amorphous SiO2 surface bearing 1.4 free OH groups per square nanometer, etch step (*O)2Si(OH)2 + H2O(g) → (*O)Si(OH)3 + *OH (H2O breaking the Si-O back bond; once the site has reacted with 1 H2O), at the Si that starts bonded to O at 1.61, O at 1.62, O at 1.63 and O at 1.63 Å, whose 1.63 Å bond breaks, 1.45 nm² cell; rev-vdW-DF2//r2SCAN+rVV10 (remark: r2SCAN+rVV10 missed its lab check on barriers; a higher saddle may lie on the way; one patch of a glass that a learned potential made; one site of one small amorphous model; the surface is metastable, as it has a lower form); activation barrier relative to the adsorbed reactants 1.35 eV; transition-state energy relative to the separated reactants 0.72 eV; reverse barrier height 0.94 eV
Si(110) slab with the remaining surface sites capped by H atoms, reaction CH3* + H* → CH4(g) (recombinative desorption) at two top atoms that face each other across a trough (Si-CH3 and Ge-H), 1.25 nm² cell; rev-vdW-DF2//r2SCAN+rVV10 (remark: r2SCAN+rVV10 missed its lab check on barriers); forward energy barrier from the beginning of the minimum-energy path 2.37 eV; Ea,rev (from adsorbed products) 0.77 eV
hydroxylated rutile SnO2(110) (4.7 terminal OH nm⁻², 4.7 bridging OH nm⁻²), reaction OH* + EtOH → OEt* + H2O (surface group's replacement), 1.29 nm² cell; ωB97M-V//r2SCAN+rVV10 (remark: not checked against measurements; a lower path may exist; sensitive to the slab's thickness); activation barrier relative to the adsorbed state 0.98 eV; transition-state energy relative to the separated reactants 0.30 eV; activation energy of the reverse reaction starting from the adsorbed products 0.82 eV
amorphous Al2O3 with 7.2 OH per nm², reaction O-H* + SiH3(NiPr2) → O-SiH3* + HNiPr2 (first ligand exchange), 1.11 nm² cell; ωB97M-V//r2SCAN+rVV10 (remark: r2SCAN+rVV10 missed its lab check on barriers; one patch of a glass that a learned potential made); activation barrier relative to the adsorbed state 0.36 eV; transition-state energy relative to the separated reactants -0.59 eV; activation energy of the reverse reaction starting from the adsorbed products 0.63 eV; overall energy barrier including desorption (largest rise from any state to a later one) 0.47 eV
TiN(111) surface with every next-layer N site taken by O and H bound to one O in three, reaction O-H* + Si2Cl6 → O-Si(SiCl3)Cl2* + HCl (first ligand exchange; SiCl3 = trichlorosilyl), 0.93 nm² cell; r2SCAN+rVV10 (remark: this method missed its lab check on barriers); activation barrier relative to the adsorbed state 1.01 eV; transition-state energy relative to the separated reactants 0.29 eV; activation energy of the reverse reaction starting from the adsorbed products 1.18 eV; overall energy barrier including desorption (largest rise from any state to a later one) 1.01 eV
2×2 In adatom structure of clean InN(000-1), reaction C3H8(g) → CH(CH3)2* + H* (dissociative adsorption; CH(CH3)2 goes to the In adatom and H to the N rest atom) at an adatom and the nearest rest atom (bare In and bare N), 1.30 nm² cell; HSE06-D3(BJ)//r2SCAN+rVV10 (remark: r2SCAN+rVV10 missed its lab check on barriers; a spin crossing wasn't calculated); activation barrier relative to the adsorbed state 0.42 eV; transition-state energy relative to the separated reactants -0.11 eV; activation energy of the reverse reaction 2.46 eV; overall kinetic barrier (largest cumulative energy climb between any state and a later one) 0.42 eV
otherwise clean AlAs(001)-c(4×4)β, reaction C(CH3)3* → H* + CH2C(CH3)2(g) (β-hydride elimination; the group's β H atom goes to a surface As atom that is two bonds from its site) at the two atoms of one dimer (As-C(CH3)3 and bare As), the dimer is the middle one of its block, 1.28 nm² cell; rev-vdW-DF2//r2SCAN+rVV10 (remark: not checked against measurements; a higher saddle may lie on the way; the saddle covers only part of the step); activation energy 1.20 eV; activation energy of the reverse reaction starting from the adsorbed products 0.33 eV
Ta(110) at a terrace loading of 0.8 Cl/nm², etch step *TaCl + *Cl → TaCl2(g) (the Ta is an adatom, and takes Cl from the terrace), 1.23 nm² cell; rev-vdW-DF2//r2SCAN+rVV10 (remark: not checked against measurements; a higher saddle may lie on the way; its electronic state is in doubt); activation energy 0.24 eV
bare MgO(100), ligand transfer O* + SiF4 → O-SiF3* + F*, which hands F to a top Mg atom (originally bonded to 5 O), 1.41 nm² cell; HSE06-D3(BJ)//r2SCAN+rVV10 (remark: not checked against measurements; a higher saddle may lie on the way; a lower path may exist; the saddle covers only a later part of the step; the saddle may be that of another motion); activation barrier relative to the adsorbed state 2.07 eV; transition-state energy relative to the separated reactants 0.07 eV; overall barrier height, max(Ej − Ei) for state j after state i 2.07 eV
H-covered diamond(001)-2×1, reaction NH2(g) + H* → NH3(g) (abstraction by a radical) at a surface C atom, 1.01 nm² cell; rev-vdW-DF2//r2SCAN+rVV10 (remark: r2SCAN+rVV10 missed its lab check on barriers); activation barrier relative to the adsorbed state 0.06 eV; transition-state energy relative to the separated reactants -0.13 eV; activation energy of the reverse reaction starting from the adsorbed products 0.39 eV; overall energy barrier including desorption (largest rise from any state to a later one) 0.23 eV
amorphous ZrF4, ligand transfer F* + Hhfac → hfac* + HF, which hands hfac to a top Zr atom (originally bonded to 6 F), 1.39 nm² cell; HSE06-D3(BJ)//r2SCAN+rVV10 (remark: r2SCAN+rVV10 missed its lab check on barriers; one site of one small amorphous model; the saddle may be that of another motion); activation barrier relative to the adsorbed state 0.67 eV; transition-state energy relative to the separated reactants -0.33 eV; Ea,rev (from the adsorbed products) 0.11 eV
Si(111), with one OH on each top Si atom, etch step (*Si)3Si(OH) + HCl(g) → (*Si)2SiCl(OH) + *SiH (HCl breaking the Si-Si back bond), 1.15 nm² cell; HSE06-D3(BJ)//r2SCAN+rVV10 with a ωB97M-V cluster correction (remark: r2SCAN+rVV10 missed its lab check on barriers; a higher saddle may lie on the way; a lower path may exist; the saddle covers only a later part of the step); activation barrier relative to the adsorbed reactants 1.71 eV; transition-state energy relative to the separated reactants 1.33 eV
pristine (001) facet of anatase TiO2, etch step COF2(g) → COF (on 1 O and 1 Ti) + F (on 1 Ti) (COF2 breaking its C-F bond), 1.28 nm² cell; HSE06-D3(BJ)//r2SCAN+rVV10 (remark: not checked against measurements; a barrierless path may exist; a higher saddle may lie on the way; the path starts from an adduct; the saddle covers only a later part of the step; the surface is metastable, as it has a lower form); activation barrier relative to the adsorbed state 0.71 eV; transition-state energy relative to the separated reactants -1.92 eV
hexagonal wurtzite ZnO(0001) surface hydroxylated with 5.6 bridge-bonded OH per nm², reaction O-GaCl2* + H2O → O-GaCl(OH)* + HCl (co-reactant's ligand exchange; following O-H* + GaCl3 → O-GaCl2* + HCl; the grafted Ga is bonded to one O and one OH of the surface), 1.08 nm² cell; rev-vdW-DF2//r2SCAN+rVV10 (remark: r2SCAN+rVV10 missed its lab check on barriers; the barrier may be largely the molecule's release from another site; the polar slab has an unscreened field; the products lie above the transition state; the reference surface relaxed to a lower form; the saddle covers only part of the step); activation barrier relative to the adsorbed state 1.28 eV; transition-state energy relative to the separated reactants 0.21 eV
Ge(100)-(2×1), with one OH and one H on each dimer, and every OH on the same side of the row, etch step (*Ge)2(*GeH)Ge(OH) + HCl(g) → (*Ge)2(*GeH)GeCl + H2O(g) (HCl replacing OH), at the Ge that starts bonded to O at 1.80, Ge at 2.44, Ge at 2.45 and Ge at 2.52 Å, whose 1.80 Å bond breaks, 1.28 nm² cell; HSE06-D3(BJ)//r2SCAN+rVV10 with a ωB97M-V cluster correction (remark: r2SCAN+rVV10 missed its lab check on barriers; a higher saddle may lie on the way; a proton is already shared or passed in the adsorbed state; the saddle covers only a later part of the step); activation barrier relative to the adsorbed reactants 0.18 eV
otherwise clean (110)-oriented InP surface, reaction In(CH3)2* → InCH3* + CH3* (decomposition of an adsorbed fragment; the group's CH3 moves to a surface In atom that is bonded to its site, and its In atom bonds to a surface In atom that is bonded to its site) at two bonded surface atoms (In-CH3 and P-In(CH3)2), 1.47 nm² cell; RPBE//r2SCAN+rVV10 (remark: r2SCAN+rVV10 missed its lab check on barriers; the surface rearranged as it relaxed); reaction barrier referenced to the starting point of the path 0.58 eV; activation energy of the reverse reaction 0.38 eV
β-Si3N4(0001) with 6.0 F and 6.0 NH per nm², etch step (*N)2(*NH)SiF + HCl(g) → (*N)(*NH)SiClF + *NH (HCl breaking the Si-N back bond (to *N)), 1.50 nm² cell; HSE06-D3(BJ)//r2SCAN+rVV10 with a CCSD(T) cluster correction (remark: r2SCAN+rVV10 missed its lab check on barriers; a higher saddle may lie on the way; the saddle covers only a later part of the step); activation barrier relative to the adsorbed reactants 1.85 eV; transition-state energy relative to the separated reactants 1.60 eV; Ea,overall (largest value of later-state energy minus earlier-state energy) 1.85 eV
SrTiO3 (amorphous), reaction Ti-O + H2 → Ti-H + H-O of one molecule with one Ti-O bond, at one 1.84 Å bond picked for a low product, with the attacked Ti bonded to 5 O, and the leaving O to 1 Ti and 4 Sr at angles of 89°, 95°, 105° and 159° to the bond; r2SCAN on r2SCAN+rVV10 geometries (remark: barely checked against measurements; a learned potential made the glass; other bonds change too; probably about 0.2 eV too low, to judge by coupled cluster on molecules; the search is unsure in glasses with a metal; reducing the cations instead may be far more favourable; includes the molecule's move from another atom, where it may react more easily; the attacked bond doesn't fully break); reaction barrier measured from the molecule's most stable state beside the bond 0.90 eV
(001)-oriented GaAs with a clean c(4×4)α surface, reaction H2S(g) → SH* + H* (dissociative adsorption; SH goes to the Ga atom and H to the As atom) at the two atoms of one dimer (bare Ga and bare As), the dimer is the middle one of its block, 1.28 nm² cell; r2SCAN+rVV10 (remark: this method missed its lab check on barriers); activation barrier relative to the adsorbed state 0.74 eV; transition-state energy relative to the separated reactants 0.07 eV; activation energy of the reverse reaction 0.84 eV
H-capped (2×2) GaP(001), reaction Si2H6(g) + H* → SiH3* + SiH4(g) (exchange with a surface group; the molecule's Si atom bonds to the surface group's H atom, and the rest of the molecule stays on the surface) at a surface P atom, one H on each dimer, 1.18 nm² cell; rev-vdW-DF2//r2SCAN+rVV10 (remark: not checked against measurements); energy barrier relative to the adsorbed reactants 1.67 eV; transition-state energy relative to the separated reactants 1.21 eV; Ea,rev (from adsorbed products) 1.23 eV; overall energy barrier including desorption (largest rise from any state to a subsequent one) 1.67 eV
HfSiO4 (amorphous), reaction Hf-O + H2S → Hf-SH + H-O of one molecule with one Hf-O bond, at the bond with the lowest transition state found; r2SCAN on r2SCAN+rVV10 geometries (remark: barely checked against measurements; a learned potential made the glass; probably about 0.2 eV too low, to judge by coupled cluster on molecules; the search is unsure in glasses with a metal; the attacked bond doesn't fully break; a higher saddle may lie on the way); reaction barrier measured from the molecule's most stable state beside the bond 0.72 eV
hydroxylated monoclinic ZrO2(-111), with 4.5 bridging OH per nm², reaction O-H* + Ta(NMe2)5 → O-Ta(NMe2)4* + HNMe2 (first ligand exchange), 1.33 nm² cell; rev-vdW-DF2//r2SCAN+rVV10 (remark: r2SCAN+rVV10 missed its lab check on barriers); energy barrier relative to the adsorbed reactants 0.23 eV; transition-state energy relative to the separated reactants -0.99 eV; Ea,rev (from adsorbed products) 1.06 eV
Ta2O5 (amorphous), reaction Ta-O + HBr → Ta-Br + H-O of one molecule with one Ta-O bond, at the bond with the lowest transition state found; r2SCAN+rVV10 (remark: barely checked against measurements; a learned potential made the glass; probably about 0.2 eV too low, to judge by coupled cluster on molecules; the search is unsure in glasses with a metal; the molecule may have easier ways to react; the attacked bond doesn't fully break); reaction barrier measured from the molecule's most stable state beside the bond 0.23 eV
hydroxylated monoclinic HfO2(-111), with 2.3 terminal OH and 2.3 bridging OH per nm², reaction O-H* + HfCl4 → O-HfCl3* + HCl (first ligand exchange), 1.31 nm² cell; ωB97M-V//r2SCAN+rVV10 (remark: r2SCAN+rVV10 missed its lab check on barriers; other bonds change too); activation barrier relative to the adsorbed state 1.21 eV